DFT results

* Hf3Ni4Sb4 (I-42m): HSE06 + SOC intrinsic carrier concentration at 600 K 4.3e+16 cm^-3, intrinsic carrier concentration at 900 K 1.3e+18 cm^-3
* β-PbO2 (P42/mnm): HSE06 + SOC intrinsic carrier concentration at 300 K 3.4e+18 cm^-3, intrinsic carrier concentration at 600 K 1.5e+19 cm^-3, intrinsic carrier concentration at 900 K 3.3e+19 cm^-3
* GaAgTeS (No. 9): r2SCAN + SOC (remark: The undoped crystal's own electrons and holes change the coefficient by 10 μV/K or more up to 10¹⁸ per cm³ at 900 K, and the second set's often at heavier doping and lower temperature too. Those values hang on the gap, and on giving electrons and holes the same relaxation time. r2SCAN usually makes a gap too narrow. HSE06 gives these bands a gap of 1.58 eV) intrinsic carrier concentration at 600 K 4.2e+14 cm^-3, intrinsic carrier concentration at 900 K 3.4e+16 cm^-3
* GeNb₃S₆ (No. 193): r2SCAN + SOC (remark: The undoped crystal's own electrons and holes change the coefficient by 10 μV/K or more up to 10²¹ per cm³ at 300 K, up to 10²¹ at 600 K and up to 10²¹ at 900 K, and the second set's often at heavier doping and lower temperature too. Those values hang on the overlap, and on giving electrons and holes the same relaxation time. r2SCAN can close a real gap. HSE06 gives these bands no gap) intrinsic carrier concentration at 300 K 3.1e+21 cm^-3, intrinsic carrier concentration at 600 K 3.1e+21 cm^-3, intrinsic carrier concentration at 900 K 3.1e+21 cm^-3
* AgBiS2 (R-3m): HSE06 + SOC intrinsic carrier concentration at 600 K 1.3e+17 cm^-3, intrinsic carrier concentration at 900 K 2.3e+18 cm^-3
* SnPtSe₄ (No. 10): HSE06 + SOC intrinsic carrier concentration at 600 K 2.7e+16 cm^-3, intrinsic carrier concentration at 900 K 8.5e+17 cm^-3
* CuBi₃S₅ (No. 12): r2SCAN + SOC (remark: The undoped crystal's own electrons and holes change the coefficient by 10 μV/K or more up to 10¹⁹ per cm³ at 300 K, up to 10²⁰ at 600 K and up to 10²⁰ at 900 K, and the second set's often at heavier doping and lower temperature too. Those values, of which some even have their sign reversed, hang on the gap, and on giving electrons and holes the same relaxation time. r2SCAN usually makes a gap too narrow. HSE06 gives these bands a gap of 0.38 eV) intrinsic carrier concentration at 300 K 4e+18 cm^-3, intrinsic carrier concentration at 600 K 3.2e+19 cm^-3, intrinsic carrier concentration at 900 K 8.4e+19 cm^-3
* Ni₄Zr₃Sb₂As₂ (No. 121): r2SCAN + SOC (remark: The undoped crystal's own electrons and holes change the coefficient by 10 μV/K or more up to 10¹⁸ per cm³ at 600 K and up to 10²⁰ at 900 K, and the second set's often at heavier doping and lower temperature too. Those values, of which some even have their sign reversed, hang on the gap, and on giving electrons and holes the same relaxation time. r2SCAN usually makes a gap too narrow. HSE06 gives these bands a gap of 0.75 eV) intrinsic carrier concentration at 300 K 3e+14 cm^-3, intrinsic carrier concentration at 600 K 3.8e+17 cm^-3, intrinsic carrier concentration at 900 K 6.4e+18 cm^-3
* Sn₃SrTe₄ (No. 123): r2SCAN + SOC (remark: The undoped crystal's own electrons and holes change the coefficient by 10 μV/K or more up to 10¹⁸ per cm³ at 600 K and up to 10¹⁹ at 900 K, and the second set's often at heavier doping and lower temperature too. Those values hang on the gap, and on giving electrons and holes the same relaxation time. r2SCAN usually makes a gap too narrow. HSE06 gives these bands a gap of 0.29 eV) intrinsic carrier concentration at 300 K 4.9e+16 cm^-3, intrinsic carrier concentration at 600 K 1.2e+18 cm^-3, intrinsic carrier concentration at 900 K 7.2e+18 cm^-3
* MgCaGe (No. 62): r2SCAN + SOC (remark: The undoped crystal's own electrons and holes change the coefficient by 10 μV/K or more up to 10¹⁸ per cm³ at 300 K, up to 10¹⁹ at 600 K and up to 10²⁰ at 900 K, and the second set's often at heavier doping and lower temperature too. Those values, of which some even have their sign reversed, hang on the gap, and on giving electrons and holes the same relaxation time. r2SCAN usually makes a gap too narrow. HSE06 gives these bands a gap of 0.27 eV) intrinsic carrier concentration at 300 K 4.8e+17 cm^-3, intrinsic carrier concentration at 600 K 8.5e+18 cm^-3, intrinsic carrier concentration at 900 K 3.3e+19 cm^-3
* Ga₄CdP₄S (No. 160): r2SCAN + SOC intrinsic carrier concentration at 900 K 9.1e+14 cm^-3
* AgPSe₃F₆ (No. 12): r2SCAN + SOC intrinsic carrier concentration at 900 K 2.8e+15 cm^-3
* ZnCa₂SbN (No. 123): HSE06 + SOC intrinsic carrier concentration at 300 K 2.1e+20 cm^-3, intrinsic carrier concentration at 600 K 2.2e+20 cm^-3, intrinsic carrier concentration at 900 K 2.5e+20 cm^-3
* Ga2TeSe2 (Cc): r2SCAN + SOC intrinsic carrier concentration at 900 K 4.8e+15 cm^-3
* InAlSe2 (I4/mcm): HSE06 + SOC intrinsic carrier concentration at 300 K 1.1e+20 cm^-3, intrinsic carrier concentration at 600 K 1.2e+20 cm^-3, intrinsic carrier concentration at 900 K 1.4e+20 cm^-3
* NbNaN₂ (No. 166): HSE06 + SOC intrinsic carrier concentration at 900 K 1.3e+15 cm^-3
* Ga₂Sr₃P₄ (No. 58): HSE06 + SOC intrinsic carrier concentration at 600 K 5.2e+14 cm^-3, intrinsic carrier concentration at 900 K 5e+16 cm^-3
* Cu2CdSiSe3S (Cm): HSE06 + SOC intrinsic carrier concentration at 900 K 1.2e+15 cm^-3
* TlPd₃H (No. 221): r2SCAN + SOC (remark: The undoped crystal's own electrons and holes change the coefficient by 10 μV/K or more up to 10²¹ per cm³ at 300 K, up to 10²¹ at 600 K and up to 10²¹ at 900 K, and the second set's often at heavier doping and lower temperature too. Those values hang on the overlap, and on giving electrons and holes the same relaxation time. r2SCAN can close a real gap. HSE06 gives these bands no gap) intrinsic carrier concentration at 300 K 8.5e+20 cm^-3, intrinsic carrier concentration at 600 K 8.8e+20 cm^-3, intrinsic carrier concentration at 900 K 9.2e+20 cm^-3
* niobium dioxide (NbO₂) (No. 12): r2SCAN + SOC (remark: The undoped crystal's own electrons and holes change the coefficient by 10 μV/K or more up to 10²¹ per cm³ at 300 K, up to 10²¹ at 600 K and up to 10²¹ at 900 K, and the second set's often at heavier doping and lower temperature too. Those values, of which some even have their sign reversed, hang on the overlap, and on giving electrons and holes the same relaxation time. r2SCAN can close a real gap. HSE06 gives these bands a gap of 0.33 eV) intrinsic carrier concentration at 300 K 1.5e+20 cm^-3, intrinsic carrier concentration at 600 K 4e+20 cm^-3, intrinsic carrier concentration at 900 K 7.2e+20 cm^-3
* kesterite-type CZTSe: r2SCAN + SOC (remark: The undoped crystal's own electrons and holes change the coefficient by 10 μV/K or more up to 10¹⁹ per cm³ at 300 K, up to 10²⁰ at 600 K and up to 10²⁰ at 900 K, and the second set's often at heavier doping and lower temperature too. Those values, of which some even have their sign reversed, hang on the gap, and on giving electrons and holes the same relaxation time. r2SCAN usually makes a gap too narrow. HSE06 gives these bands a gap of 0.75 eV) intrinsic carrier concentration at 300 K 4.8e+17 cm^-3, intrinsic carrier concentration at 600 K 3.7e+18 cm^-3, intrinsic carrier concentration at 900 K 1.5e+19 cm^-3
* SnCu₂Te₃ (No. 44): HSE06 + SOC intrinsic carrier concentration at 300 K 1e+19 cm^-3, intrinsic carrier concentration at 600 K 2.1e+19 cm^-3, intrinsic carrier concentration at 900 K 3.9e+19 cm^-3
* Er2NiAs2 (P63/mmc): r2SCAN + SOC (remark: The undoped crystal's own electrons and holes change the coefficient by 10 μV/K or more up to 10²¹ per cm³ at 300 K, up to 10²¹ at 600 K and up to 10²¹ at 900 K, and the second set's often at heavier doping and lower temperature too. Those values, of which some even have their sign reversed, hang on the overlap, and on giving electrons and holes the same relaxation time. r2SCAN can close a real gap. In the DFT code and without spin-orbit coupling, HSE06 gives these bands no gap) intrinsic carrier concentration at 300 K 8.9e+20 cm^-3, intrinsic carrier concentration at 600 K 9.7e+20 cm^-3, intrinsic carrier concentration at 900 K 1.1e+21 cm^-3
* K2CuP (Cmcm): r2SCAN + SOC (remark: The undoped crystal's own electrons and holes change the coefficient by 10 μV/K or more up to 10¹⁸ per cm³ at 900 K, and the second set's often at heavier doping and lower temperature too. Those values hang on the gap, and on giving electrons and holes the same relaxation time. r2SCAN usually makes a gap too narrow. HSE06 gives these bands a gap of 1.88 eV) intrinsic carrier concentration at 900 K 5.3e+16 cm^-3